First-principles data

Within transition-state theory on r2SCAN+rVV10, the reaction Si-O + NH3 → Si-NH2 + H-O of one molecule with one Si-O bond in normal-density SiO2 continuous random network generated by bond switching (single typical site: bond length 1.62 Å, Si under attack with 4 O neighbors, departing O with 2 Si neighbors and a bond angle of 157°) (remark: not checked against measurements; the glass is a bond-switching model; no tunnelling or back reaction) is found to have a lg A at 900 °C (prefactor A in s⁻¹, incl. ZPVE contribution) of 12.2.

The reaction Si-O + NH3 → Si-NH2 + H-O of one molecule with one Si-O bond in Si2N2O with an amorphous structure (site selected as typical, Si–O distance 1.64 Å, first shell of 1 O and 3 N for the attacked Si and 2 Si for the leaving O, Si–O–Si = 114°) was studied in transition-state theory on r2SCAN+rVV10 (remark: not checked against measurements; a learned potential made the glass; other bonds change too; includes the molecule's move from another atom, where it may react more easily; the attacked bond doesn't fully break; no tunnelling or back reaction), where its lg A at 25 °C (prefactor A in s⁻¹, incl. ZPVE contribution) equals 15.2, its common logarithm of the rate constant in s⁻¹ at T = 400 °C, given a molecule neighboring the bond equals -4.2, its lg A at 400 °C (prefactor A in s⁻¹, incl. ZPVE contribution) equals 14.3, its common logarithm of the rate constant in s⁻¹ at T = 900 °C, given a molecule neighboring the bond equals 3.4 and its lg A at 900 °C (prefactor A in s⁻¹, incl. ZPVE contribution) equals 14.0.